First-principles data

Compound	Symmetry	Case	experiment	Functional	Remark	Result
2H-WS2	P63/mmc	+2% uniaxial strain along [1-100], other dimensions held	unstrained WS2 (P63/mmc): smallest direct gap 2.0 eV (300 K, A exciton transition energy, exciton binding not added)	r2SCAN+D3(BJ)	-	calculated smallest valence-to-conduction band gap at the same k-point 1.761 eV
Al2Ni3Mo	P4/mmm	-	-	PET-OMat-S (machine-learned potential)	-	G_VRH 62.17 GPa; VRH-averaged elastic modulus E 167.2 GPa; C11 240.2 GPa; C12 132.8 GPa; C13 169.9 GPa; C33 188.3 GPa
HgCdBeSe3	Cm	-	-	PET-OMAD-S+D3(BJ) (machine-learned potential)	-	volume per atom 23.1 A^3/atom
ScGe2SbSe2S3	Cm	-	-	r2SCAN	-	highest zone-center phonon frequency of the computed cell 303.6 cm⁻¹
NbZr3Si2C2	P3m1	-	-	revTPSS	-	density of states within about 0.2 eV of the Fermi energy 0.485 states/eV per atom
ZnNi7	Fm-3m	-	-	MACE-MPA-0 (machine-learned potential)	-	formation energy -0.05 eV per atom
SO2	P21	at 6 GPa	-	r2SCAN+D3(BJ)	-	lowest optical phonon frequency at Γ (imaginary shown as negative) 88.05 cm⁻¹
Y4NO3	Pm-3m	-	-	r2SCAN	-	volume per atom 14.0 A^3/atom
ThCs2Cl4Br2	C2/m	-	-	r2SCAN	-	static dielectric constant 7.6
YN	P63/mmc	-	YN (fcc, Fm-3m): formation enthalpy -71.5 kcal/mol, or -1.55 eV/atom (298 K)	SevenNet-0 (machine-learned potential)	-	formation energy -1.65 eV per atom
Sr3MgO	Pm-3m	-	-	AM05	-	incompressibility 37 GPa
RbAgTe	P4/nmm	-	-	HSE06	-	lowest optical phonon frequency at Γ (imaginary shown as negative) 30.36 cm⁻¹
ZnCaN	P42/mmc	-	-	r2SCAN	doubtful: two programs disagree under PBEsol	ρλ figure of merit for c-axis transport 43.72 10⁻¹⁶ Ω m²
AlHfC2	P4/mmm	-	-	LDA	-	formation energy -0.07 eV per atom
Sc2Ba2AsP	Imma	-	-	r2SCAN	-	lowest optical phonon frequency at Γ (imaginary shown as negative) 49.24 cm⁻¹
NbS2Br2	P-1	-	-	r2SCAN+D3(BJ)	without LO-TO splitting	maximum zone-center phonon frequency (no LO-TO splitting) 598 cm⁻¹
Pd2ScSb	I4/mmm	-	-	HSE06	doubtful: it includes the strain energy of another functional's geometry	formation energy -1.07 eV per atom
SnAlY6	P4/mmm	-	-	r2SCAN	-	density of states within about 0.2 eV of the Fermi energy 1.291 states/eV per atom
RhCsS2	R-3m	-	-	AM05	-	formation energy -0.68 eV per atom
GaAlZn4La6	I4/mmm	-	-	OFR2	-	density of states within about 0.4 eV of the Fermi energy 0.925 states/eV per atom
AlCuPdBa	R3m	-	-	PBEsol	-	volume per atom 23.2 A^3/atom
AgZnVO4	I-4	+1.6% biaxial strain in the (100) plane, other dimensions held	-	r2SCAN	-	lowest optical phonon frequency at Γ (imaginary shown as negative) 58.12 cm⁻¹
TiV4C4	I4/m	-	-	PBEsol	-	density of states within about 0.2 eV of the Fermi energy 0.571 states/eV per atom; G_VRH 166.2 GPa; VRH-averaged elastic modulus E 407.1 GPa; C11 473.0 GPa; C12 106.8 GPa; C13 124.2 GPa
AuMo	Pmmn	-	-	PET-OMAD-S (machine-learned potential)	-	volume per atom 16.2 A^3/atom